Relaxed structures from a DFT study of Fe on Al's site at the As core of the 30° Shockley partial in AlAs (F-43m)

They can include metastable forms and reference structures, such as a clean host or a free molecule. Learned potentials proposed many of the starting structures, and made any amorphous part.

The defect in the dipole's cell (Al287As288Fe, charge -1, net moment 4 μB), relaxed in r2SCAN:
576
Lattice="21.4726 -19.6914 0.9582 20.3661 19.6914 -0.876 0 0 16.0645" pbc="T T T"
As 12.513 9.403 -0.379
Al 14.847 10.219 -0.259
Al 28.776 10.244 -0.308
As 17.218 6.133 -0.211
As 24.19 6.134 -0.173
Al 19.54 6.948 -0.174
Al 26.498 6.956 -0.223
As 19.518 9.406 -0.187
As 26.471 9.406 -0.229
Al 21.839 10.225 -0.178
As 14.873 12.688 -0.235
Al 17.208 13.502 -0.156
Al 24.163 13.507 -0.167
Al 24.255 3.679 -0.113
As 21.844 12.683 -0.141
As 17.263 15.965 -0.068
As 24.19 15.962 -0.086
Al 22.089 0.4 0.028
Al 19.597 16.8 -0.039
Al 13.015 -2.921 0.244
Al 26.901 -2.872 0.23
As 29.342 -6.962 0.385
As 31.692 -3.609 0.38
Al 10.758 -6.312 0.454
Al 31.67 -6.1 0.477
As 10.786 -3.911 0.45
As 8.41 -7.012 0.601
Al 6.136 -2.883 0.733
Al 34.048 -2.825 0.822
As 6.242 -0.434 1.007
Al 3.979 0.414 1.009
As 41.217 -0.426 1.066
Al 38.934 0.414 1.119
As 34.202 -0.375 1.207
As 4.243 2.871 1.224
Al 6.622 3.62 1.321
As 6.665 6.105 1.394
Al 34.544 3.758 1.481
As 34.589 6.201 1.521
Al 9.006 6.909 1.549
As 32.237 3.019 1.639
Al 11.347 10.25 1.606
As 9.596 -0.636 1.734
As 11.438 2.792 1.657
As 13.708 6.125 1.701
Al 29.956 7.01 1.663
As 29.946 9.448 1.678
Al 13.756 3.657 1.771
Al 27.717 3.688 1.843
As 20.713 6.133 1.841
As 27.665 6.144 1.777
Al 16.036 6.944 1.783
Al 23.028 6.951 1.836
As 16.023 9.409 1.761
As 23 9.407 1.825
Al 18.351 10.224 1.818
Al 25.315 10.227 1.788
As 25.313 12.678 1.822
As 30.081 -0.435 1.938
As 18.467 2.86 1.883
As 25.42 2.857 1.9
Al 20.778 3.676 1.901
As 18.365 12.685 1.853
Al 20.69 13.507 1.874
Al 23.054 16.803 1.94
As 16.345 -0.423 2.045
As 23.259 -0.425 2.048
Al 11.8 0.354 1.976
Al 18.63 0.405 2.03
Al 25.558 0.401 2.021
As 20.732 15.966 1.958
As 18.746 -16.817 2.205
Al 21.068 -15.986 2.174
As 21.141 -13.526 2.248
Al 21.142 -6.151 2.249
As 21.084 -3.694 2.18
Al 16.451 -2.878 2.184
Al 23.397 -2.88 2.185
Al 16.533 -12.686 2.309
Al 23.469 -12.709 2.262
As 16.535 -10.234 2.334
As 23.492 -10.247 2.283
Al 18.85 -9.42 2.285
Al 25.823 -9.442 2.333
As 18.827 -6.965 2.267
As 25.813 -6.978 2.298
Al 14.196 -6.172 2.327
As 14.164 -3.721 2.262
As 28.097 -3.697 2.275
Al 30.416 -2.842 2.314
Al 32.212 0.668 2.301
Al 28.14 -6.159 2.368
Al 9.602 -3.017 2.396
As 30.498 -10.294 2.465
Al 11.91 -9.475 2.451
As 11.91 -7.047 2.464
As 32.84 -6.956 2.514
Al 7.259 -6.187 2.627
Al 35.184 -6.168 2.723
As 7.273 -3.746 2.698
As 35.239 -3.703 2.809
Al 37.594 -2.891 2.909
As 2.781 -0.425 2.968
Fe 7.636 0.321 3.009
Al 0.512 0.421 3.019
As 37.807 -0.435 3.118
Al 35.514 0.374 3.205
As 7.839 2.769 3.33
As 35.663 2.853 3.442
Al 33.434 7.018 3.549
Al 10.201 3.575 3.616
As 10.188 6.069 3.583
As 12.517 9.413 3.637
Al 31.143 3.832 3.683
As 31.108 6.262 3.669
Al 12.514 6.931 3.686
Al 28.785 10.251 3.704
As 14.96 2.856 3.816
As 28.893 2.861 3.835
As 17.219 6.135 3.806
As 24.195 6.135 3.843
Al 19.541 6.949 3.842
Al 26.504 6.964 3.79
As 19.52 9.408 3.828
As 26.477 9.415 3.786
Al 14.851 10.227 3.759
Al 21.841 10.228 3.836
As 14.873 12.696 3.785
Al 24.167 13.513 3.842
As 21.95 2.856 3.922
Al 17.278 3.675 3.871
Al 24.255 3.678 3.901
As 21.848 12.686 3.871
Al 17.209 13.507 3.865
As 24.202 15.968 3.916
Al 15.15 0.401 4.02
Al 22.087 0.4 4.044
Al 28.996 0.385 3.985
As 17.263 15.969 3.959
Al 19.6 16.803 3.985
As 12.873 -0.441 4.059
As 19.785 -0.417 4.059
As 26.699 -0.425 4.057
As 22.215 -16.811 4.172
Al 17.601 -15.992 4.23
Al 24.558 -15.989 4.189
As 17.604 -3.69 4.208
As 24.58 -3.701 4.214
Al 19.908 -2.872 4.176
As 17.673 -13.53 4.3
As 24.629 -13.526 4.268
Al 19.99 -12.707 4.265
Al 26.974 -12.734 4.341
As 20.007 -10.246 4.29
Al 22.328 -9.43 4.289
As 15.352 -6.965 4.34
As 22.312 -6.971 4.265
Al 24.635 -6.16 4.291
Al 17.66 -6.145 4.274
Al 12.982 -2.894 4.25
Al 26.898 -2.875 4.25
As 27.001 -10.259 4.35
Al 15.376 -9.415 4.351
As 29.347 -6.959 4.398
As 10.716 -3.771 4.432
As 31.706 -3.597 4.385
As 13.066 -10.233 4.458
Al 29.336 -9.442 4.45
Al 10.733 -6.203 4.456
Al 31.675 -6.092 4.488
As 8.415 -7 4.612
Al 6.148 -2.865 4.737
Al 34.084 -2.861 4.823
As 6.214 -0.406 4.885
Al 32.283 0.667 4.899
Al 3.958 0.429 4.966
As 41.22 -0.424 5.111
As 34.417 -0.449 5.246
Al 38.929 0.41 5.164
As 4.254 2.88 5.227
Al 6.638 3.643 5.311
As 6.667 6.121 5.395
Al 34.572 3.764 5.47
As 34.601 6.206 5.528
Al 9.011 6.915 5.561
Al 11.348 10.253 5.622
As 9.414 -0.537 5.704
As 11.434 2.81 5.681
As 32.287 2.997 5.66
As 13.708 6.13 5.719
Al 29.956 7.03 5.695
As 29.943 9.47 5.707
Al 13.75 3.662 5.794
Al 27.718 3.695 5.825
As 27.666 6.153 5.792
Al 16.036 6.946 5.8
Al 23.027 6.953 5.849
As 16.027 9.41 5.776
As 23 9.409 5.841
Al 18.355 10.225 5.834
Al 25.315 10.233 5.803
As 25.311 12.684 5.836
As 18.459 2.86 5.901
As 25.421 2.86 5.914
Al 20.773 3.675 5.918
As 20.712 6.133 5.858
As 18.375 12.686 5.868
Al 20.701 13.511 5.889
As 30.288 -0.365 5.986
Al 11.619 0.357 6.015
Al 18.592 0.404 6.045
Al 25.548 0.404 6.048
As 20.756 15.97 5.972
Al 23.084 16.809 5.951
As 16.288 -0.413 6.068
As 23.252 -0.424 6.07
As 18.746 -16.819 6.222
Al 21.07 -15.988 6.191
As 21.083 -3.693 6.196
Al 16.419 -2.868 6.202
Al 23.396 -2.879 6.201
As 21.145 -13.527 6.265
Al 16.542 -12.68 6.321
Al 23.473 -12.708 6.278
As 16.54 -10.229 6.347
As 23.498 -10.245 6.299
Al 18.853 -9.417 6.301
Al 25.829 -9.434 6.345
As 18.828 -6.963 6.281
As 25.825 -6.967 6.312
Al 14.175 -6.141 6.346
Al 21.142 -6.15 6.265
As 14.121 -3.69 6.283
As 28.127 -3.675 6.285
Al 30.451 -2.803 6.32
Al 28.155 -6.144 6.38
Al 9.533 -2.854 6.407
As 30.5 -10.289 6.48
Al 11.891 -9.407 6.471
As 11.868 -6.958 6.485
As 32.84 -6.952 6.53
Al 7.254 -6.176 6.635
Al 35.184 -6.171 6.749
As 7.261 -3.738 6.704
As 35.233 -3.705 6.846
Al 37.587 -2.886 6.935
Al 7.511 0.377 6.887
As 2.856 -0.418 6.988
Al 0.571 0.416 7.04
As 37.774 -0.426 7.172
Al 35.492 0.446 7.262
As 7.809 2.82 7.334
As 35.672 2.897 7.463
Al 33.435 7.015 7.548
Al 10.183 3.581 7.625
As 10.182 6.074 7.602
Al 31.125 3.765 7.666
As 31.122 6.211 7.677
Al 12.51 6.928 7.705
As 12.517 9.411 7.653
Al 28.779 10.279 7.721
As 14.947 2.856 7.837
As 28.863 2.889 7.846
As 17.215 6.133 7.824
Al 26.501 6.968 7.803
As 19.521 9.409 7.845
As 26.477 9.423 7.802
Al 14.853 10.22 7.775
As 14.881 12.687 7.8
Al 29.055 0.446 7.943
As 21.949 2.857 7.937
Al 17.268 3.672 7.891
Al 24.255 3.683 7.913
As 24.193 6.139 7.859
Al 19.538 6.949 7.859
Al 21.842 10.231 7.853
As 21.854 12.69 7.889
Al 17.216 13.502 7.878
Al 24.175 13.52 7.862
As 24.218 15.977 7.941
As 17.279 15.964 7.967
Al 19.617 16.799 7.996
As 12.76 -0.419 8.104
As 19.774 -0.419 8.061
As 26.759 -0.415 8.055
Al 15.07 0.399 8.051
Al 22.074 0.401 8.054
As 22.228 -16.812 8.184
Al 17.621 -15.982 8.25
Al 24.569 -15.991 8.198
As 17.593 -3.691 8.213
As 24.592 -3.694 8.226
Al 19.899 -2.874 8.187
As 17.68 -13.522 8.315
As 24.634 -13.527 8.284
Al 19.998 -12.702 8.281
Al 26.975 -12.725 8.349
As 20.013 -10.243 8.304
Al 22.334 -9.427 8.304
As 15.344 -6.963 8.344
As 22.319 -6.967 8.278
Al 24.642 -6.155 8.304
Al 17.654 -6.145 8.284
Al 12.931 -2.866 8.282
Al 26.913 -2.87 8.256
As 27.001 -10.253 8.363
Al 15.372 -9.414 8.36
As 29.345 -6.959 8.414
As 31.691 -3.604 8.406
As 13.059 -10.229 8.453
Al 29.336 -9.441 8.465
Al 10.691 -6.098 8.492
Al 31.673 -6.099 8.507
As 10.626 -3.636 8.488
As 8.401 -6.971 8.632
Al 6.176 -2.878 8.759
Al 34.05 -2.859 8.847
As 6.358 -0.422 8.919
Al 4.065 0.413 8.993
As 41.258 -0.429 9.116
As 34.26 -0.4 9.233
Al 38.976 0.413 9.164
As 4.255 2.875 9.244
Al 6.615 3.673 9.319
As 6.662 6.143 9.408
Al 34.581 3.769 9.5
As 34.596 6.208 9.537
Al 9.009 6.921 9.58
Al 11.35 10.251 9.639
As 11.405 2.792 9.697
As 32.26 3.043 9.695
As 13.7 6.118 9.739
Al 29.954 7.028 9.687
As 29.942 9.468 9.707
Al 13.729 3.645 9.814
As 27.664 6.156 9.805
Al 16.029 6.939 9.818
As 16.024 9.405 9.796
Al 25.315 10.236 9.819
As 18.457 2.858 9.916
As 25.418 2.861 9.927
Al 20.77 3.675 9.931
Al 27.709 3.701 9.859
As 20.71 6.133 9.873
Al 23.025 6.954 9.865
As 23 9.41 9.857
Al 18.352 10.223 9.851
As 18.373 12.686 9.887
As 25.314 12.688 9.858
Al 20.7 13.51 9.907
As 30.123 -0.425 10.03
Al 18.59 0.402 10.046
Al 25.561 0.406 10.039
As 20.756 15.971 9.993
Al 23.085 16.81 9.973
As 16.29 -0.419 10.059
As 23.263 -0.424 10.066
Al 11.589 0.348 10.15
Al 32.266 0.673 10.142
As 18.764 -16.816 10.237
Al 21.086 -15.988 10.205
As 21.086 -3.694 10.202
Al 16.413 -2.872 10.209
Al 23.399 -2.879 10.211
As 21.15 -13.527 10.281
Al 16.543 -12.682 10.334
Al 23.477 -12.709 10.293
As 23.498 -10.246 10.316
Al 18.854 -9.419 10.313
As 18.829 -6.964 10.289
As 25.82 -6.972 10.329
Al 21.144 -6.15 10.277
As 14.115 -3.698 10.283
As 28.108 -3.69 10.307
As 16.54 -10.232 10.355
Al 25.828 -9.438 10.361
Al 28.148 -6.157 10.399
Al 14.174 -6.147 10.354
Al 30.437 -2.861 10.358
As 30.5 -10.285 10.498
Al 11.89 -9.409 10.464
As 11.864 -6.961 10.469
As 32.843 -6.955 10.545
Al 9.561 -2.846 10.618
Al 7.257 -6.169 10.668
As 7.272 -3.73 10.748
Al 35.188 -6.176 10.757
As 35.245 -3.708 10.841
Al 37.604 -2.899 10.941
As 2.877 -0.416 10.992
Al 7.492 0.402 10.984
Al 0.582 0.413 11.054
As 37.819 -0.44 11.152
Al 35.546 0.4 11.221
As 9.651 -0.528 11.264
As 7.771 2.854 11.34
As 35.684 2.867 11.469
Al 10.157 3.57 11.637
As 10.176 6.067 11.621
Al 33.437 7.017 11.558
Al 31.109 3.849 11.708
As 31.105 6.271 11.693
Al 12.504 6.922 11.722
As 12.515 9.406 11.671
Al 28.781 10.253 11.737
As 17.215 6.131 11.84
Al 26.498 6.967 11.819
As 26.473 9.417 11.817
Al 14.848 10.222 11.793
As 14.874 12.693 11.82
As 14.954 2.841 11.851
As 21.947 2.855 11.948
As 28.868 2.878 11.866
Al 17.27 3.671 11.906
Al 24.248 3.681 11.928
As 24.191 6.136 11.872
Al 19.537 6.947 11.875
As 19.519 9.406 11.861
Al 21.84 10.228 11.87
As 21.849 12.686 11.907
Al 17.211 13.504 11.897
Al 24.169 13.514 11.881
Al 28.961 0.414 12.027
As 17.268 15.967 11.992
As 24.207 15.97 11.965
Al 19.607 16.802 12.013
As 12.9 -0.447 12.148
As 19.788 -0.42 12.058
As 26.686 -0.428 12.083
Al 15.17 0.387 12.088
Al 22.084 0.4 12.055
As 22.229 -16.814 12.205
Al 24.568 -15.995 12.218
As 17.603 -3.696 12.215
As 24.581 -3.702 12.243
Al 19.906 -2.875 12.195
Al 17.627 -15.986 12.261
As 17.678 -13.526 12.329
As 24.634 -13.53 12.3
Al 19.997 -12.705 12.296
As 20.009 -10.245 12.319
Al 22.331 -9.43 12.32
As 15.352 -6.971 12.347
As 22.313 -6.97 12.294
Al 24.637 -6.162 12.323
Al 17.659 -6.149 12.293
Al 12.979 -2.895 12.317
Al 26.9 -2.879 12.282
Al 26.973 -12.724 12.37
As 26.999 -10.253 12.383
As 13.065 -10.236 12.447
Al 15.377 -9.42 12.37
As 29.344 -6.959 12.433
As 31.701 -3.615 12.427
Al 29.335 -9.442 12.485
Al 10.735 -6.211 12.533
Al 31.675 -6.11 12.524
As 10.713 -3.784 12.56
As 8.411 -7 12.65
Al 6.158 -2.877 12.784
Al 34.071 -2.883 12.845
As 6.279 -0.415 12.97
Al 4.008 0.416 13.04
As 41.236 -0.423 13.129
Al 32.229 0.675 13.113
As 34.368 -0.439 13.218
Al 38.939 0.412 13.195
As 4.243 2.876 13.271
Al 6.604 3.672 13.344
As 6.658 6.14 13.433
Al 34.584 3.765 13.495
As 34.594 6.205 13.548
Al 9.006 6.917 13.597
As 11.389 2.755 13.706
As 32.273 3.024 13.675
Al 29.946 7.023 13.725
As 29.942 9.457 13.732
Al 11.348 10.249 13.656
Al 13.725 3.62 13.824
As 13.693 6.098 13.753
As 27.656 6.154 13.821
Al 16.023 6.93 13.833
As 16.019 9.398 13.809
Al 25.311 10.222 13.838
As 18.47 2.859 13.929
As 25.406 2.859 13.942
Al 20.779 3.676 13.949
Al 27.695 3.701 13.865
As 20.713 6.133 13.889
Al 23.027 6.95 13.882
As 22.997 9.404 13.874
Al 18.348 10.217 13.866
As 18.369 12.679 13.901
As 25.304 12.671 13.875
Al 20.694 13.505 13.922
As 30.227 -0.389 14.018
As 20.744 15.965 14.007
Al 23.069 16.806 13.991
As 16.379 -0.43 14.082
As 23.234 -0.428 14.088
Al 11.603 0.306 14.117
Al 18.653 0.405 14.067
Al 25.522 0.403 14.072
Al 21.078 -15.99 14.224
As 21.08 -3.696 14.219
Al 16.454 -2.885 14.228
Al 23.392 -2.882 14.229
As 18.752 -16.817 14.259
As 21.146 -13.528 14.298
Al 16.54 -12.684 14.349
Al 23.475 -12.711 14.31
As 23.497 -10.247 14.333
Al 18.85 -9.42 14.329
As 18.825 -6.966 14.305
As 25.822 -6.971 14.348
Al 21.14 -6.152 14.293
As 14.169 -3.731 14.301
As 28.119 -3.678 14.323
As 16.536 -10.234 14.371
Al 25.828 -9.439 14.383
Al 14.201 -6.179 14.372
Al 28.151 -6.149 14.418
Al 30.449 -2.835 14.368
As 30.498 -10.289 14.516
Al 11.911 -9.48 14.485
As 11.915 -7.056 14.489
As 32.84 -6.957 14.566
Al 9.569 -3.033 14.622
Al 7.25 -6.206 14.679
Al 35.18 -6.164 14.779
As 7.245 -3.769 14.763
As 35.223 -3.692 14.878
Al 37.579 -2.884 14.961
As 2.841 -0.422 15.027
Al 0.558 0.416 15.071
Al 7.355 0.391 15.058
As 9.549 -0.637 15.229
As 37.73 -0.418 15.177
Al 35.436 0.451 15.308
As 7.777 2.828 15.359
As 35.654 2.902 15.499
As 10.175 6.057 15.634
Al 33.437 6.988 15.587
Al 10.172 3.561 15.657
Al 31.103 3.765 15.717
As 31.115 6.207 15.701
Al 12.504 6.919 15.735
As 14.966 2.845 15.861
As 28.843 2.885 15.871
Al 17.28 3.674 15.917
Al 29.001 0.441 15.99
As 21.952 2.855 15.97
As 12.971 -0.468 16.072
As 19.797 -0.421 16.101
As 26.714 -0.419 16.074
Al 15.219 0.395 16.064
As 22.222 -16.814 16.224
Al 24.561 -15.992 16.242
As 17.615 -3.701 16.247
Al 19.915 -2.876 16.22
Al 17.609 -15.983 16.281
As 17.67 -13.522 16.348
As 24.631 -13.529 16.32
Al 19.99 -12.703 16.312
As 20.005 -10.243 16.336
Al 22.328 -9.429 16.336
As 22.311 -6.968 16.31
Al 17.665 -6.154 16.318
Al 24.635 -6.158 16.339
As 24.581 -3.697 16.258
Al 26.974 -12.738 16.399
As 26.999 -10.263 16.405
Al 15.377 -9.432 16.394
As 15.36 -6.983 16.379
As 13.07 -10.265 16.486
Al 29.333 -9.444 16.501
